Simulation summary

Crystal; Space group; Method; Remark; ρ0 × λ (∥ c) [10⁻¹⁶ Ω m²]
LaNiRuSi2; I-4m2; DFT-r2SCAN; -; 10.39
La2InCuSi2; P-6m2; DFT-PBEsol; doubtful: two programs disagree under PBEsol; 50.26